{"compound": "amorphous SiO2 with 4.1 OH groups per square nanometer", "system": "reaction O-Si(OEt)3* + H2O → O-Si(OH)(OEt)2* + EtOH (co-reactant's ligand exchange; following O-H* + Si(OEt)4 → O-Si(OEt)3* + EtOH; the grafted Si is bonded to one O of the surface), 1.45 nm² supercell", "method": "transition-state theory on ωB97M-V//r2SCAN+rVV10 with a CCSD(T) cluster correction", "remark": "r2SCAN+rVV10 missed its lab check on barriers; a higher saddle may lie on the way; a lower path may exist; one patch of a glass that a learned potential made", "log10 of the rate of crossing the barrier in s⁻¹ (from the gas at 1 Torr, per free site, 100 °C)": -9.5, "log10 of the rate of crossing the barrier in s⁻¹ (from the gas at 1 Torr, per free site, 200 °C)": -7.3, "log10 of the rate of crossing the barrier in s⁻¹ (from the gas at 1 Torr, per free site, 300 °C)": -5.8, "log10 of the rate of crossing the barrier in s⁻¹ (from the gas at 1 Torr, per free site, 400 °C)": -4.8, "log10 of the rate constant of crossing the barrier in s⁻¹ (from the adsorbed state, 100 °C)": -4.7, "log10 of the rate constant of crossing the barrier in s⁻¹ (from the adsorbed state, 200 °C)": -1.4}
{"compound": "F-for-O substitution in amorphous In-Ga oxide with 3 In to every 1 Ga", "system": "site mean", "method": "DD-PBE0", "remark": "a learned potential made the glass; not checked against measurements; some sites trap no further electrons; some of its traps are shallow in r2SCAN, and may ionise in a larger cell", "transition level below conduction band (+1/-1) [eV]": -0.99}
{"compound": "neutral Cu atom interacting with a neutral Pd atom in vacuum", "system": "lowest electronic state found, unrestricted calculation", "method": "scalar-relativistic r2SCAN", "expectation value of S² (2.2 Å apart)": 0.76}
{"compound": "diamond cubic Si", "space_group": "Fd-3m", "system": "S on Si's site, charge +1, spin 1/2, about C3v symmetry, nucleus: Si with 4 Si at 2.36 to 2.37 Å, 8.06 Å from the atom with the most spin, mean of 3 alike", "method": "DD-PBE0 on HSE06 geometries", "remark": "the isotropic part lacks core polarization", "isotropic ²⁹Si hyperfine coupling a [MHz]": -11.7, "axial ²⁹Si hyperfine coupling b (A∥ = a + 2b) [MHz]": -0.36}
{"compound": "bare bixbyite In2O3(111)", "system": "reaction In* + 3 CH3OH(g) → In vacancy holding 3 H + In(OCH3)3(g) at a top In atom (originally bonded to 5 O), 1.78 nm² cell", "method": "rev-vdW-DF2//r2SCAN+rVV10", "remark": "r2SCAN+rVV10 missed its lab check on which materials etch", "overall reaction energy per atom removed [eV]": 1.43}
{"compound": "Hf0.5Zr0.5O2 (polar orthorhombic Pca2₁) doped with B on 6.25% of the cation sublattice and charge-balanced by vacancies on 1.56% of O sites", "system": "cell and ions relaxed to zero stress, single Hf15Zr15B2O63 SQS cell", "method": "HSE06", "remark": "not checked against measurements; uncertain, as one strain is very soft", "Hill bulk modulus [GPa]": 187, "Hill shear modulus [GPa]": 74}
{"compound": "gas-phase reaction SiI(NMe2)3 → SiI(NMe2)2 + NMe2", "method": "a collision-limit estimate on ωB97M-V//PBE0-D3(BJ)", "remark": "not checked against measurements", "log10 of an upper bound on the high-pressure rate constant in s⁻¹ (200 °C)": -24.1, "log10 of an upper bound on the high-pressure rate constant in s⁻¹ (300 °C)": -16.3, "log10 of an upper bound on the high-pressure rate constant in s⁻¹ (400 °C)": -10.9}
{"compound": "ZnO (zinc oxide)", "space_group": "P6_3mc, No. 186", "system": "wurtzite, (11-22)[11-2-3] shear, all other stress components relaxed", "method": "r²SCAN", "volume change (at 17.5% shear strain) [%]": -2.1, "volume change (at 18.4% shear strain) [%]": -2.4, "volume change (at 19.2% shear strain) [%]": -2.9, "volume change (at 21% shear strain) [%]": -4.5}
{"compound": "cubic AsB", "system": "B-site Y, neutral, off-site Y, vacancy–interstitial-like, defect concentration 1×10²⁰ cm⁻³", "method": "r2SCAN + T-matrix and Boltzmann transport", "remark": "this method missed its lab check", "mean phonon-defect scattering rate from the force-constant change alone (1.5 THz) [ns⁻¹]": 1.1, "mean phonon-defect scattering rate from the force-constant change alone (2 THz) [ns⁻¹]": 4.0, "mean phonon-defect scattering rate from the force-constant change alone (3 THz) [ns⁻¹]": 150, "mean phonon-defect scattering rate from the force-constant change alone (4 THz) [ns⁻¹]": 130, "mean phonon-defect scattering rate from the force-constant change alone (6 THz) [ns⁻¹]": 90, "mean phonon-defect scattering rate from the force-constant change alone (8 THz) [ns⁻¹]": 91}
{"compound": "gaseous tris(methylcyclopentadienyl)scandium (Sc(MeCp)3)", "system": "Sc atom (bonded to 15 C), free gas-phase molecule", "method": "r2SCAN+rVV10", "shortest bond length Sc-C [Å]": 2.50, "longest bond length Sc-C [Å]": 2.67}
{"compound": "SiMe3(OH) adsorbed on bare Co(0001)", "system": "molecularly adsorbed at 1.19 per nm²", "method": "r2SCAN+rVV10", "remark": "this method missed its lab check", "adsorption energy (negative if bound) [eV]": -0.86}
{"compound": "the gas-phase reaction Ir(allyl)(CO)2 + NH3 → Ir(NH2)(CO)2 + propene", "method": "ωB97M(2)//PBE0-D3(BJ)", "remark": "not checked against measurements", "reaction enthalpy at 298 K [kJ/mol]": 85.8}
{"compound": "cubic O3Y2", "space_group": "Ia-3, No. 206", "system": "O vacancy, charge -1, spin 1/2, about C1 symmetry, nucleus: O with 4 Y at 2.21 to 2.33 Å, 2.33 Å from the atom with the most spin", "method": "HSE06", "principal ¹⁷O hyperfine value (smallest in size) [MHz]": -4.39, "principal ¹⁷O hyperfine value (middle in size) [MHz]": -4.68, "principal ¹⁷O hyperfine value (largest in size) [MHz]": -12.3, "core-polarization part of the isotropic ¹⁷O hyperfine coupling [MHz]": 1.60}
{"compound": "V_O + V_O (adjacent, same plane) in freestanding 1L SnO", "method": "r2SCAN+rVV10 + SOC", "remark": "such values missed their lab check", "transition level above valence band (-1/-2) [eV]": 3.01, "transition level below conduction band (-1/-2) [eV]": 0.39, "transition level relative to the vacuum level (-1/-2) [eV]": -2.85}
{"compound": "amorphous Al2O3 with 7.2 OH per nm²", "system": "reaction [C6H5O]* + MoO2Cl2 → Cl* + [C6H5O]MoO2Cl at a full inhibitor layer of phenol (bound by phenol + OH* → C6H5O* + H2O; 3.6 per nm²), 1.11 nm² cell, gas at 10 Pa", "method": "transition-state theory on rev-vdW-DF2//r2SCAN+rVV10", "remark": "not checked against measurements; from a constrained structure, not a true saddle; one patch of a glass that a learned potential made; the products lie above the transition state; the slab has a lower form; with estimated vibrations", "log10 of the net rate per site in s⁻¹, ignoring competing reactions (250 °C)": -4.1, "log10 of the net rate per site in s⁻¹, ignoring competing reactions (400 °C)": -3.5, "log10 of the net rate per site in s⁻¹, ignoring competing reactions (550 °C)": -3.0}
{"compound": "pristine Mo(110)", "system": "bis(tert-butylimido)bis(dimethylamido)molybdenum adsorbed on a full inhibitor layer of ethanol (bound by EtOH → C2H5O* + ½ H2; 5.9 per nm²), surface cell area 1.54 nm²", "method": "r2SCAN+rVV10", "remark": "not checked against measurements", "molecular adsorption energy (negative if bound) [eV]": -0.77}
{"compound": "gaseous WOBr2", "system": "name: dibromooxotungsten", "method": "ωB97M-V//ωB97X-D3(BJ)", "remark": "a ground state's spin is unsure", "change in the cation's energy on relaxing from the neutral's geometry [eV]": -0.25, "change in the anion's energy on relaxing from the neutral's geometry [eV]": -0.05}
{"compound": "bare amorphous InGaZnO4", "system": "Si atom (bonded to N and 3 C; one of 2 alike) of intact adsorbed SiMe3(NHSiMe3), coverage 0.86 per nm²", "method": "r2SCAN on r2SCAN+rVV10 geometries", "remark": "one small patch, and a learned potential made the glass; a bond of the surface opens", "Bader charge of Si (ground state) [e]": 2.83, "Bader charge of Si (with the core hole, counting its charge) [e]": 1.99, "adsorbate's gain of Bader electrons with the core hole (which overstates the charge transfer)": 0.14, "range of the initial-state Si 2p3/2 shifts over the like atoms (highest less lowest) [eV]": 0.17}
{"compound": "GaN(0001), with three F for every four top Ga atoms", "system": "reaction GaCl2* + F* + HCl(g) → GaCl3* + HF(g) at a top Ga atom (originally bonded to 3 N and 3 F), 1.40 nm² supercell", "method": "ωB97M-V//r2SCAN+rVV10", "remark": "not checked against measurements; a state may be metastable; the polar slab has an unscreened field", "reaction energy of the ligand's uptake [eV]": -0.36}
{"compound": "elementary step AlClI* → AlI* + Cl* at the Al/Rh-terminated (110) surface of RhAl", "method": "optB88-vdW//rev-vdW-DF2", "remark": "this method puts whole depositions too far uphill; a pose with a barely broken bond is lower", "reaction energy (each species adsorbed separately) [eV]": 0.15}
{"compound": "an isolated pair of neutral B and Au atoms", "system": "lowest electronic state found, head-on collision, by centre-of-mass energy", "method": "scalar-relativistic r2SCAN", "remark": "not checked against measurements", "distance of closest approach (at 1 eV) [Å]": 1.420, "distance of closest approach (at 3 eV) [Å]": 1.363, "distance of closest approach (at 10 eV) [Å]": 1.236, "distance of closest approach (at 30 eV) [Å]": 1.060, "distance of closest approach (at 100 eV) [Å]": 0.838, "distance of closest approach (at 300 eV) [Å]": 0.634}
{"compound": "zinc-blende Si0.5Ge0.5", "system": "Si-site B, an ordered alloy, charge -1, atom: Ge with 1 B at 2.14 Å and 3 Si at 2.43 Å, 2.1 Å from the defect", "method": "r2SCAN ΔSCF", "remark": "such values missed their lab check; metastable, as the same atoms form a lower defect; one k-point can split like atoms by about 0.3 eV", "core-level Ge 2p binding-energy shift (relative to the perfect crystal) [eV]": -0.38, "initial-state part of the Ge 2p shift (relative to the perfect crystal) [eV]": -0.42, "final-state (screening) part of the Ge 2p shift (relative to the perfect crystal) [eV]": 0.04}
{"compound": "gaseous TaCl3(OH)⁻", "system": "singlet, anion of: trichloro(hydroxo)tantalum", "method": "ωB97X-D3(BJ)", "largest Cl-Ta-O angle [degrees]": 174}
{"compound": "solution-phase reaction Si(OH)2(CH3)(OSiH3) + HF → SiF(OH)2(CH3) + SiH3(OH) (solvent: water)", "system": "pure water as a continuum only, non-dissociated solutes at 1 mol/L", "method": "r2SCAN-D4/SMD//B3LYP-D4", "remark": "checked against only a few measurements; the continuum hydrates HF too weakly", "Gibbs energy of reaction at 25 °C [kJ/mol]": -36.9}
{"compound": "surface reaction H2O* → OH* + H* on the Si-terminated PtSi(011) surface (axes b < a < c)", "method": "harmonic transition-state theory on optB88-vdW//rev-vdW-DF2", "remark": "the same calculation in rev-vdW-DF2 missed its lab check on barriers", "log10 of the forward rate constant in s⁻¹ (200 °C)": 10.2, "log10 of the forward rate constant in s⁻¹ (300 °C)": 10.6, "log10 of the forward rate constant in s⁻¹ (400 °C)": 10.8, "log10 of the backward rate constant in s⁻¹ (300 °C, per site at unit coverages)": -4.5, "log10 of the reaction probability per collision from the gas (300 °C)": -1.0}
{"compound": "(-111) face of monoclinic-phase HfO2 hydroxylated to 2.3 terminal and 2.3 bridging OH nm⁻² with 2.3 coadsorbed H2O nm⁻²", "system": "O atom (in C2H3O2; bonded to C, and to Hf of the surface) of reacted acetic acid (split into C2H3O2 (on Hf) and H (on O)), 0.76 nm⁻² coverage", "method": "HSE06 ΔSCF on r2SCAN+rVV10 geometries", "remark": "not checked against measurements; other products may be lower", "core-level O 1s binding-energy shift (relative to O bonded to C in gaseous AcOH) [eV]": -1.61}
{"compound": "(111) face of TiN with a full O adlayer, one-third H-capped, occupying the positions of the missing next N layer", "system": "surface O atom (bonded to 3 Ti; accepting an H bond from N; 0.1 Å below the adsorbate-free surface's top heavy atom) beside reacted NEt3 (turned into C6H16N (with H from the slab, with no bond to the surface)), 1.08 nm⁻² coverage", "method": "PBEsol ΔSCF on r2SCAN+rVV10 geometries", "remark": "its lab check passed, but had no case like this; an idealized termination; other products may be lower; the hole is probably overscreened in this small cell", "core-level O 1s binding energy (from the Fermi level, calibrated to one measured line) [eV]": 530.55}
{"compound": "interstitial molecular O2 in amorphous gallium zinc oxide (Ga:Zn = 1:2)", "system": "next to a void, where at charge 0 it settles as molecular O2 in the triplet state, both O atoms lacking bonds to metal cations", "method": "HSE06 (relaxed in HSE06)", "remark": "a learned potential made the glass; not checked against measurements, and a related check on crystals missed; one site in one model; includes a lasting rearrangement of the glass", "transition level below conduction band (0/-2) [eV]": 0.69, "transition level below conduction band (-1/-2) [eV]": 0.75}
{"compound": "the reaction Co(acac)2(g) + 2 Al(CH3)2Cl(g) → CoAl(s) + 1/2 AlCl3(g) + 1/2 AlCl(g) + 7/2 C2H4(g) + 4 CO(g) + 3 CH4(g)", "system": "acac: acetylacetonate", "method": "r2SCAN+rVV10//rev-vdW-DF2", "remark": "this method missed its lab check, putting depositions too far uphill", "electronic reaction energy [eV]": 6.37, "reaction free energy with each gas at 1 bar (200 °C) [eV]": 0.17, "reaction free energy with each gas at 1 bar (300 °C) [eV]": -1.01, "reaction free energy with each gas at 1 bar (400 °C) [eV]": -2.16}
{"compound": "scission of surface-bound WO(OH) into surface-bound WO and OH on W(110)", "method": "RPBE//rev-vdW-DF2", "remark": "this method puts whole depositions too far uphill", "reaction energy (each species adsorbed separately) [eV]": 0.87}
{"compound": "amorphous indium gallium zinc oxide with an atomic ratio of In:Ga:Zn = 5:1:6", "system": "O atom (of a hydroxyl; neighbours Zn at 2.01 Å (which has 4 O), In at 2.17 Å (5 O), Zn at 2.32 Å (5 O); H at 0.990 Å; 0.99 Å from the defect) at interstitial H (charge +1; as a hydroxyl; nearest metals Zn at 2.4 Å, Zn at 2.4 Å, In at 2.5 Å, Zn at 2.8 Å and In at 2.9 Å)", "method": "LAK ΔSCF on r2SCAN geometries", "remark": "a learned potential made the glass; without the cell's charged background, about 0.2 eV higher per unit of positive charge", "core-level O 1s binding-energy shift (relative to its element's mean in the defect-free film) [eV]": 1.32}
{"compound": "Zr-Cu-Zn compound ZrCu2Zn", "space_group": "Fm-3m, No. 225", "system": "r2SCAN-relaxed structure", "method": "LAK", "mean Fermi velocity [×10⁵ m/s]": 6.18}